formula	symmetry	case	theory	result
TmGaO3 (thulium gallium oxide)	P63cm, no. 185	-	a learned potential, on slabs that it relaxed and DFT didn't	mean surface energy of the equilibrium shape, from slabs that a learned potential relaxed and DFT didn't 1.30 J/m²; share of the equilibrium shape on its main form of face, from slabs that a learned potential relaxed and DFT didn't 72 %; flatness of the equilibrium shape, from slabs that a learned potential relaxed and DFT didn't 1; elongation of the equilibrium shape, from slabs that a learned potential relaxed and DFT didn't 2.12; sphericity of the equilibrium shape, from slabs that a learned potential relaxed and DFT didn't 0.86
BaGdSb (barium gadolinium antimonide)	I4/mmm, no. 139	face: (0 0 1)	a learned potential, on slabs that it relaxed and DFT didn't	mean surface energy of the equilibrium shape, from slabs that a learned potential relaxed and DFT didn't 0.56 J/m²; share of the equilibrium shape on its main form of face, from slabs that a learned potential relaxed and DFT didn't 47 %; flatness of the equilibrium shape, from slabs that a learned potential relaxed and DFT didn't 2.04; elongation of the equilibrium shape, from slabs that a learned potential relaxed and DFT didn't 1; sphericity of the equilibrium shape, from slabs that a learned potential relaxed and DFT didn't 0.84; share of the equilibrium shape on {001}, from slabs that a learned potential relaxed and DFT didn't 47 %